## 4H-silicon carbide, Na_Si, 4H, Si(k) site, q = -3, defect concentration 1×10²⁰ cm⁻³, free-carrier scattering neglected
HSE06 (partly with r2SCAN force constants) + T-matrix and Boltzmann transport results
remark: the same calculation in r2SCAN missed its lab check on dopants that give free carriers; the defect's scattering is probably a little low; from a small supercell, whose images affect the defect strongly
lattice thermal conductivity at 300 K (perpendicular to c): 247 W/(m K)
lattice thermal conductivity at 300 K (along c): 211 W/(m K)